Computed values

Compound; System; Functional; Remark; Initial-state O 1s core-level binding energy shift relative to the O average in the defect-free film [eV]; Initial-state O 1s core-level shift (CLS) from the same atom's binding energy in the pristine structure [eV]
a-InGaZnO4 (cooling rate 270 K/ps); "O atom (bonded to 2 In, 1 Ga and 1 Zn; 3.50 Å from the defect) at an O vacancy (charge +2; the missing O was bonded to 3 In and 1 Zn; nearest metals In at 1.8 Å, Zn at 2.2 Å, In at 2.4 Å, In at 2.6 Å and Zn at 3.3 Å)"; DFT-r2SCAN; "not checked against measurements; a learned potential made the glass; includes a lasting rearrangement of the glass; without the cell's charged background, about 0.2 eV higher per unit of positive charge; with the core hole its sign may differ"; 0.47; -0.16